{"compound": "Sn5S6", "space_group": "#12", "system": "(1 0 -1) face, Sn5S6-terminated, with Sn5S6 beneath", "method": "r2SCAN+rVV10", "γ_surf [J m⁻²]": 0.36}
{"compound": "monoclinic lanthanum vanadate", "system": "(0 1 1) face, O-terminated, with O and LaV beneath", "method": "r2SCAN", "γ_surf [J m⁻²]": 0.54}
{"compound": "Ta5S8", "space_group": "#194", "system": "(10-10) face, terminated by half a plane of Ta, with 2 S beneath", "method": "r2SCAN", "γ_surf [J m⁻²]": 1.14}
{"compound": "Ba3AlO4F", "space_group": "#62", "system": "(1 0 0) face, O-terminated, with Ba beneath", "method": "r2SCAN", "γ_surf [J m⁻²]": 1.02}
{"compound": "K3AuO", "space_group": "Pm-3m", "system": "(100) surface, ending in half a plane of KAu over K2O", "method": "r2SCAN+rVV10", "γ_surf [J m⁻²]": 0.42}
{"compound": "CdGaSbS", "space_group": "#160", "system": "(11-20) face, CdGaSbS-terminated, with CdGaSbS beneath", "method": "r2SCAN+rVV10", "γ_surf [J m⁻²]": 0.56}
{"compound": "BaSr2GaO4F", "space_group": "#140", "system": "(1 0 0) face, Sr-terminated, with 2 O beneath", "method": "r2SCAN", "γ_surf [J m⁻²]": 1.20}
{"compound": "GdCu2Si2", "space_group": "#139", "system": "(1 0 3) face, Cu-terminated, with Si beneath", "method": "r2SCAN", "γ_surf [J m⁻²]": 1.41}
{"compound": "BaIr2Si2", "space_group": "P21/c", "system": "(100) surface, ending in Si over Ir", "method": "r2SCAN", "γ_surf [J m⁻²]": 1.35}
{"compound": "BaNbO3", "space_group": "#194", "system": "(10-10) face, terminated by half a plane of Ba2O2, with 2 O beneath", "method": "r2SCAN", "remark": "The ionisation energy lies outside the usual range, so it may be wrong", "γ_surf [J m⁻²]": 1.03}
{"compound": "Na2ZrGe2O7", "space_group": "#2", "system": "(0 1 1) face, O-terminated, with Zr beneath", "method": "r2SCAN", "γ_surf [J m⁻²]": 1.53}
{"compound": "Pt2GaSn", "space_group": "P21/m", "system": "(001) surface, ending in Sn over 2 Pt", "method": "r2SCAN", "γ_surf [J m⁻²]": 1.00}
{"compound": "Ti4C3O", "space_group": "#65", "system": "(1 1 0) face, terminated by half a plane of CO, with 2 Ti beneath", "method": "r2SCAN", "γ_surf [J m⁻²]": 2.90}
{"compound": "K2ReOCl5", "space_group": "Pnma", "system": "(100) surface, ending in half a plane of Cl over Cl", "method": "r2SCAN+rVV10", "γ_surf [J m⁻²]": 0.25}
{"compound": "CaLaMg", "space_group": "#129", "system": "(1 0 0) face, terminated by half a plane of CaLaMg, with CaLaMg beneath", "method": "r2SCAN", "γ_surf [J m⁻²]": 0.74}
{"compound": "Ca4MgTe5", "space_group": "R-3m", "system": "(10-110) surface, ending in Ca4MgTe5 over Ca4MgTe5", "method": "r2SCAN+rVV10", "γ_surf [J m⁻²]": 0.44}
{"compound": "Lu2ZnO4", "space_group": "#12", "system": "(3 1 1) face, terminated by ZnO (out of ZnO4), with 3 O (out of ZnO4) and 2 Lu beneath", "method": "r2SCAN", "γ_surf [J m⁻²]": 1.17}
{"compound": "Mg2Nb2O7", "space_group": "#12", "system": "(0 1 0) face, MgO2-terminated, with Nb2O3 beneath", "method": "r2SCAN", "γ_surf [J m⁻²]": 0.77}
{"compound": "YCo2RhSi2", "space_group": "#74", "system": "(0 1 1) face, terminated by half a plane of Co, with Y beneath", "method": "r2SCAN", "γ_surf [J m⁻²]": 2.55}
{"compound": "Sc2ZrMoO8", "space_group": "Cmmm", "system": "(100) surface, ending in O over O", "method": "r2SCAN", "γ_surf [J m⁻²]": 1.46}
{"compound": "VNi4P16", "space_group": "#15", "system": "(0 0 1) face, terminated by half a plane of V, with P beneath", "method": "r2SCAN", "γ_surf [J m⁻²]": 1.08}
{"compound": "MgNiGe", "space_group": "#62", "system": "(1 0 0) face, terminated by half a plane of Mg, with Ni, Ge, Ge, Ni, 2 Mg and Ni beneath", "method": "r2SCAN", "γ_surf [J m⁻²]": 1.19}
{"compound": "C10H12Br4N2Pb", "space_group": "C2/m", "system": "(110) surface, ending in PbBr2 over 2 H", "method": "r2SCAN+rVV10", "γ_surf [J m⁻²]": 0.25}
{"compound": "Sr2CoTaO6", "space_group": "#225", "system": "(1 1 1) face, terminated by half a plane of Co, with SrO3 beneath", "method": "r2SCAN+U", "γ_surf [J m⁻²]": 1.84}
{"compound": "TlMo3Se3", "space_group": "#176", "system": "(11-20) face, terminated by Se (out of MoSe), with Se, Mo (out of MoSe) and Se beneath", "method": "r2SCAN", "γ_surf [J m⁻²]": 0.18}
{"compound": "C24H32CuN4O6", "space_group": "#2", "system": "(1 1 1) face, H-terminated, with half a plane of H, C (out of CH), C (out of CH), H, half a plane of C, C, H, H (out of CH), H (out of CH), C, CO, half a plane of H and C2H3ON beneath", "method": "r2SCAN+rVV10", "γ_surf [J m⁻²]": 0.18}
{"compound": "SrZnNi(PO4)2", "space_group": "P-1", "system": "(01-1) surface, ending in 2 O over O", "method": "r2SCAN+U", "γ_surf [J m⁻²]": 0.54}
{"compound": "CaHgPb", "space_group": "#194", "system": "(10-10) face, HgPb-terminated, with 2 Ca beneath", "method": "r2SCAN", "γ_surf [J m⁻²]": 0.64}
{"compound": "Mn3Al5", "space_group": "#139", "system": "(1 0 1) face, terminated by half a plane of Al, with Al and Mn beneath", "method": "r2SCAN", "γ_surf [J m⁻²]": 1.68}
{"compound": "Zr5Ga", "space_group": "#65", "system": "(0 1 0) face, terminated by 2 Zr, with ZrGa beneath", "method": "r2SCAN", "γ_surf [J m⁻²]": 1.72}
{"compound": "CaFe2O(BO3)2", "space_group": "#155", "system": "(0001) face, terminated by half a plane of Ca, with O3B beneath", "method": "r2SCAN+U", "γ_surf [J m⁻²]": 0.88}
{"compound": "TiCoPtZn", "space_group": "F-43m", "system": "(100) surface, ending in half a plane of TiZn over CoPt", "method": "r2SCAN", "γ_surf [J m⁻²]": 2.60}